| Crystal | Space group | System | Functional | Remark | Vacuum work function [eV] |
|---|---|---|---|---|---|
| (11-20)-oriented ZrCrAlC surface | P-6m2 | 6.1 Å thick film | r²SCAN | doubtful | 3.24 |
| (110)-oriented MoCu surface | P4/mmm | 5.4 Å thick film | HISS | - | 3.95 |
| LuHCl | - | sheet | r²SCAN | - | 3.05 |
| Fe2Pd5 | C2/c | (001) surface, 10.5 Å film | r²SCAN | - | 4.54 |